Simulation summary

| Compound | Symmetry | Case | Method | Remark | Energy per unit cross-sectional area to cleave into two relaxed surfaces [J/m²] |
|---|---|---|---|---|---|
| cubic iridium | No. 225 | cleavage fracture on a (111) plane decorated with Au_Ir substitutional defects, Au areal density 3.91 nm⁻², i.e. 1 per 4 in-plane primitive cells, uncharged cell, interlayer spacing 2.22 Å at the cut | r2SCAN+rVV10 on r2SCAN geometries | not checked against measurements | 4.99 |